Calculated properties

Crystal	Case	Theory	Remark	avg. W-S bond length, deposit–substrate [Å]
body-centred cubic tungsten (100) surface carrying one sulfur adatom per surface cell	surface area per cell: 161 Å²	r2SCAN	the bare face reconstructs in this cell	2.57